{"formula": "Al2InGaO6", "sg": "P-6m2", "xc": "GGA-PBE", "electron effective mass [electron masses]": 0.27}
{"formula": "barium tin oxide BaSnO2", "sg": "P4mm, #99", "xc": "DFT-LDA", "electron effective mass [electron masses]": 0.31}
{"formula": "ferroelectric LiTaO3", "sg": "R3c", "case": "-1% uniaxial strain along [11-20]", "xc": "GGA-PBEsol", "remark": "doubtful", "electron effective mass [electron masses]": 0.88}
{"formula": "tantalum vanadium oxide TaVO5", "sg": "Pm, #6", "xc": "GGA-PBE", "remark": "doubtful", "electron effective mass [electron masses]": 1.33}
{"formula": "GeZnO2", "sg": "P3m1, #156", "case": "on the lattice of CdZnO2", "xc": "r²SCAN", "remark": "doubtful: this method may have relaxed the cell to another structure than the given one", "electron effective mass [electron masses]": 0.37}
{"formula": "NaBiZr2O6", "sg": "P4mm", "xc": "GGA-PBEsol", "electron effective mass [electron masses]": 0.91}
{"formula": "cesium gold indium chloride Cs2AuInCl6", "sg": "Pmn21, #31", "xc": "PBE+D3", "electron effective mass [electron masses]": 0.65}
{"formula": "ScNbO4", "sg": "P-4m2", "xc": "GGA-PBEsol", "remark": "doubtful", "electron effective mass [electron masses]": 0.60}